Calculations on orthorhombic ordered Mg0.25Zn0.75S(100) (space group Pmn21, no. 31) (film 9.6 angstroms in thickness) with PBE+D3(BJ) yield an ionization potential of 6.01 eV. Calculations on Sr substituting for Cs in Cs2SeBr6 (space group Fm-3m) (1 in 8) with r2SCAN yield a lattice parameter a of 10.77 Å, a mean dopant–neighbour distance over the 12 closest atoms of 3.678 Å and a ΔV_atom/V_atom of -3.011 %. Calculations on a neutral hydrogen interstitial in B2 LiHg (32 atoms/cell) with r2SCAN yield a D(E) averaged from about 0.4 eV below to about 0.4 eV above E_F of 0.287 states/eV per atom. With LDA, we obtain for SrZrIn6 (space group P4/mmm) a D(E) averaged from about 0.4 eV below to about 0.4 eV above E_F of 0.497 states/eV per atom. With optB88-vdW, we obtain for tetragonal LaSbTe(001) (space group P4/nmm, no. 129) (film 9.4 angstroms in thickness) (remark: doubtful: it includes the strain energy of another functional's geometry) a γ_surf of 0.44 J/m2. With PW91, we obtain for the (010) face of orthorhombic tantalum(V) oxide (Ta2O5) (space group Cmmm, no. 65) (film 19.5 angstroms in thickness) an ionization potential of 5.65 eV. With rev-vdW-DF2, we obtain for trigonal TaWS3Se (space group P3m1, no. 156) a D(E) averaged from about 0.4 eV below to about 0.4 eV above E_F of 0.388 states/eV per atom. With PBE, we obtain for a neutral hydrogen interstitial in rhombohedral Ga2NAs (space group R3m, no. 160) (relative to the pure elements, supercell of 28 atoms) a defect formation enthalpy ΔH_f of -0.08 eV. Calculations on a phosphorus dopant on a tellurium site (3-fold site) in rhombohedral In3Te4 (space group R-3m, no. 166) (1 out of 16) with r²SCAN+D3(BJ) yield a lattice parameter a of 4.261 Å, a unit cell dimension c of 40.83 Å, a mean dopant–neighbour distance over the 3 closest atoms of 2.535 Å and a ΔV_atom/V_atom of -1.164 %. Calculations on neutral selenium on the tellurium site in trigonal PtSeTe (space group P3m1, no. 156) (27 atoms/cell) with PBE (remark: doubtful) yield a D(E) averaged from about 0.4 eV below to about 0.4 eV above E_F of 0.312 states/eV per atom. With AM05, we obtain for cubic AgPdAl2 (space group Fm-3m, no. 225) a D(E) averaged from about 0.4 eV below to about 0.4 eV above E_F of 0.201 states/eV per atom. Calculations on NaLiNb4O10 (space group C2/m) with SevenNet-l3i5 (machine-learned potential) yield a formation energy of -2.37 eV/atom. With AM05, we obtain for a nickel dopant on a copper site in sulvanite-type copper tantalum sulfide (1 out of 12) a cell spin magnetic moment of 1 μB and a highest spin moment of any atom of 0.595 μB. With r2SCAN, we obtain for monoclinic ordered Ga0.5Al0.5Sb (space group Cm, no. 8) (remark: doubtful) a mean Fermi velocity ⟨v_F⟩ of 9.287 10⁵ m/s. Calculations on half-Heusler lithium zinc arsenide (space group F-43m, no. 216) with PET-OMat-S (machine-learned potential) yield a volume per atom of 17.7 Å³/atom. Calculations on orthorhombic CoNiSi2(010) (space group Pmc21, no. 26) (film 17.3 angstroms in thickness) with PBEsol yield a work function of 4.25 eV.